Calculated properties

interstitial O2 in low-density a-InGaZnO4 (5.24 g/cm³), at the edge of a void, where it stays an S = 1 O2 molecule at net charge 0, neither O attached to a metal atom; r²SCAN (remark: a learned potential made the glass; not checked against measurements, and a related check on crystals missed; one site in one model); defect correlation energy U_eff: -0.95 eV